Crystal & System & Method & Remark & ΔS$_{sub}$(298 K, 1 bar) [J/(mol K)] \\
\hline
solid Ti(C9H27Si4)(NMe2)3 (C9H27Si4 has SMILES C[Si](C)(C)[Si-]([Si](C)(C)C)[Si](C)(C)C) & molecular crystal, space group R3c, 2 formula units per primitive cell, hypothetical packing copied from the Hf analogue & rev-vdW-DF2 & this method missed its lab check on differences between like compounds; probably too high, as the crystal has no thermal expansion or disorder & 238 \\
solid Pb(C9H10NS2)2 (C9H10NS2 has SMILES CN(Cc1ccccc1)C(=S)[S-]) & crystalline molecular solid, P2/c symmetry, primitive-cell Z = 2 & rev-vdW-DF2 & this method missed its lab check on differences between like compounds; probably too high, as the crystal has no thermal expansion or disorder & 283 \\